Simulation summary

With PBEsol, we obtain for TiAl2 (P21/m) (remark: doubtful: it relaxed to a cell whose proportions differ from the given one's by over 8%) an EPC constant λ of 0.421 and a conduction-electron mean free path at 300 K of 4.757 nm. With r²SCAN, we obtain for cubic TiNbVW (F-43m, no. 216) an EPC constant λ of 1.258 and a conduction-electron mean free path at 300 K of 1.612 nm.